{"compound": "Y2RhSn intermetallic", "space_group": "P4/mmm", "method": "r²SCAN", "DOS(E_F) [per eV per atom]": 0.54}
{"compound": "Y2RuCu intermetallic", "space_group": "Fm-3m", "method": "r²SCAN", "DOS(E_F) [per eV per atom]": 0.54}
{"compound": "La2Pd12As7 (lanthanum palladium arsenide)", "space_group": "P-3", "method": "r²SCAN", "DOS(E_F) [per eV per atom]": 0.45}
{"compound": "V8WMo4 intermetallic", "space_group": "Cm", "method": "r²SCAN", "DOS(E_F) [per eV per atom]": 0.92}
{"compound": "Ta3NiRu2 intermetallic", "space_group": "Cmmm", "method": "r²SCAN", "DOS(E_F) [per eV per atom]": 0.54}
{"compound": "MgMnCr2Se6 (magnesium manganese chromium selenide)", "space_group": "R3", "method": "r²SCAN", "DOS(E_F) [per eV per atom]": 0.035}
{"compound": "HoPo", "space_group": "Fm-3m", "method": "r2SCAN+rVV10", "DOS(E_F) [per eV per atom]": 0.64}
{"compound": "Sr2YbCu2O4Cl2", "space_group": "I4/mmm", "method": "r2SCAN+U", "DOS(E_F) [per eV per atom]": 0.52}
{"compound": "La6Sb2PSe3", "space_group": "C2/m", "method": "r2SCAN+rVV10", "DOS(E_F) [per eV per atom]": 0.39}
{"compound": "Zn6GaAl5 intermetallic", "space_group": "Cmmm", "method": "r²SCAN", "DOS(E_F) [per eV per atom]": 0.29}
{"compound": "Ag3PuF8", "space_group": "C2/m", "method": "r2SCAN+U", "DOS(E_F) [per eV per atom]": 0.46}
{"compound": "CaMgAuGa", "space_group": "Amm2", "method": "r²SCAN", "DOS(E_F) [per eV per atom]": 0.36}
{"compound": "Nb6CoGa2 intermetallic", "space_group": "P-62m", "method": "r²SCAN", "DOS(E_F) [per eV per atom]": 0.57}
{"compound": "Nb2VMn5B2", "space_group": "P4/mbm", "method": "r²SCAN", "DOS(E_F) [per eV per atom]": 0.52}
{"compound": "V6Au2CN", "space_group": "P4/mmm", "method": "r²SCAN", "DOS(E_F) [per eV per atom]": 0.42}
{"compound": "CrPd3Cu intermetallic", "space_group": "C2/c", "method": "r²SCAN", "DOS(E_F) [per eV per atom]": 0.73}
{"compound": "FeRu4Ir4 intermetallic", "space_group": "I4/mmm", "method": "r²SCAN", "DOS(E_F) [per eV per atom]": 0.97}
{"compound": "BaNiSi", "space_group": "P4/nmm", "method": "r2SCAN+rVV10", "DOS(E_F) [per eV per atom]": 0.52}
{"compound": "HfFe4B4 (hafnium iron boride)", "space_group": "P42/nmc", "method": "r²SCAN", "DOS(E_F) [per eV per atom]": 0.29}
{"compound": "Ni2MnGa intermetallic", "space_group": "I4/mmm", "method": "r²SCAN", "DOS(E_F) [per eV per atom]": 0.35}
{"compound": "La6GeBi2Te3", "space_group": "C2/m", "method": "r2SCAN+rVV10", "DOS(E_F) [per eV per atom]": 0.38}
{"compound": "Sr2MgZn3", "space_group": "Fmmm", "method": "r²SCAN", "DOS(E_F) [per eV per atom]": 0.74}
{"compound": "Y8Ge3Se3S", "space_group": "R-3m", "method": "r2SCAN+rVV10", "DOS(E_F) [per eV per atom]": 0.33}
{"compound": "V2FeRuSb2 (vanadium iron ruthenium antimonide)", "space_group": "Pm", "method": "r²SCAN", "DOS(E_F) [per eV per atom]": 0.071}
{"compound": "Sr2Cu3AuAl4", "space_group": "P-4m2", "method": "r²SCAN", "DOS(E_F) [per eV per atom]": 0.45}
{"compound": "NiCu2", "space_group": "Cmcm", "method": "r²SCAN", "DOS(E_F) [per eV per atom]": 0.38}
{"compound": "YbIr", "space_group": "Pm-3m", "method": "r²SCAN", "DOS(E_F) [per eV per atom]": 1.67}
{"compound": "BaRhSn5 intermetallic", "space_group": "P4/mmm", "method": "r²SCAN", "DOS(E_F) [per eV per atom]": 0.27}
{"compound": "HfCuGa2 intermetallic", "space_group": "Cmcm", "method": "r²SCAN", "DOS(E_F) [per eV per atom]": 0.43}
{"compound": "SrCoO3", "space_group": "R-3m", "method": "r2SCAN+U", "DOS(E_F) [per eV per atom]": 0.24}
{"compound": "Ca3Mg2Ag intermetallic", "space_group": "Cmmm", "method": "r²SCAN", "DOS(E_F) [per eV per atom]": 0.82}
{"compound": "EuGdH4", "space_group": "P4/mmm", "method": "r²SCAN", "DOS(E_F) [per eV per atom]": 0.36}